Computed values

Formula  Space group  System  Method  Result
monoclinic ordered InP0.5Sb0.5  Pm, monoclinic  Cd atom occupying an In lattice site (Cd_In) (site 4 of 6), 1/12 substitution  r2SCAN meta-GGA  unit-cell parameter a 6.323 Å; length of lattice vector b 4.296 Å; unit-cell edge length c 13.25 Å; mean dopant-site bond length (CN = 4) 2.702 Å; change in average atomic volume -0.506 %
cubic Ti3Al (trititanium aluminide)  Pm-3n, cubic  Cd atom occupying an Al lattice site (Cd_Al), 1/8 substitution  r2SCAN meta-GGA  unit-cell parameter a 5.121 Å; mean dopant-site bond length (CN = 12) 2.896 Å; change in average atomic volume 0.634 %
AuCu4In  F-43m  Sn substituting for In, 1 in 4  r2SCAN meta-GGA  unit-cell parameter a 6.964 Å; mean dopant-site bond length (CN = 16) 2.929 Å; change in average atomic volume 0.103 %
tetragonal ordered Zr3In0.5Al0.5  P4/mmm, tetragonal  Pb atom occupying an In lattice site (Pb_In), 1/4 substitution  r2SCAN meta-GGA  unit-cell parameter a 4.423 Å; unit-cell edge length c 8.865 Å; mean dopant-site bond length (CN = 12) 3.173 Å; change in average atomic volume 0.327 %
Zr3SnN  Cmcm  Al substituting for Sn, 1 in 6  r2SCAN meta-GGA  unit-cell parameter a 3.432 Å; length of lattice vector b 11.78 Å; unit-cell edge length c 9.019 Å; mean dopant-site bond length (CN = 8) 2.946 Å; change in average atomic volume -0.777 %
orthorhombic SnMn2S4  Cmmm, orthorhombic  Br atom occupying a S lattice site (Br_S) (5-fold site), 1/16 substitution  r2SCAN meta-GGA  unit-cell parameter a 7.467 Å; length of lattice vector b 10.37 Å; unit-cell edge length c 3.685 Å; mean dopant-site bond length (CN = 5) 2.837 Å; change in average atomic volume 1.406 %
monoclinic InHg2Se  C2/m, monoclinic  -  DFT (PBEsol)  unit-cell parameter a 16.09 Å; length of lattice vector b 4.052 Å; unit-cell edge length c 6.933 Å; density 9.030 g/cc; average distance from each atom to its closest neighbor 2.837 Å; angle β between the conventional lattice vectors a and c 104.4 deg
cubic Zn3PbS4  P-43m, cubic  Sb atom occupying a Pb lattice site (Sb_Pb), 1/4 substitution  r2SCAN meta-GGA  unit-cell parameter a 5.684 Å; mean dopant-site bond length (CN = 4) 2.676 Å; change in average atomic volume -0.463 %